Computed values

According to r2SCAN, HfTaRe2 (space group Fm-3m, cubic) (partner: sapphire(0001), face: (0 0 1)) has a work of adhesion to sapphire(0001) by r2SCAN of 1.62 J/m².